Simulation summary

Q: What does SCAN give for NbSSe in P-3m1 (remark: doubtful: it includes the strain energy of another functional's geometry)?
A: The formation energy is -1.01 eV per atom.

Task: estimate the DFT-LDA result for rhombohedral In₂NSb in R3m.
Answer: formation energy 0.19 eV per atom

Task: estimate the DFT (PBEsol) result for rhombohedral NiCu₄Al₂ intermetallic in R3m (remark: doubtful: it includes the strain energy of another functional's geometry).
Answer: formation energy -0.06 eV per atom

Task: estimate the DFT (PBEsol) result for CsInMo2O8 in P-3m1.
Answer: formation energy -2.05 eV per atom

Task: estimate the PET-OMAD-S (machine-learned potential) result for orthorhombic Pd₂InP (palladium indium phosphide) in Pmn2₁.
Answer: formation energy -0.50 eV per atom

Q: What does WC give for trigonal K₃ClI₂ in P3̄m1 (remark: doubtful: it includes the strain energy of another functional's geometry)?
A: The formation energy is -1.73 eV per atom.

Task: estimate the SevenNet-l3i5+D3(BJ) (machine-learned potential) result for trigonal GeSSe in P3m1.
Answer: formation energy -0.26 eV per atom

Q: What does DFT (PBE) give for AlSbP2I2 in P2/m?
A: The formation energy is -0.03 eV per atom.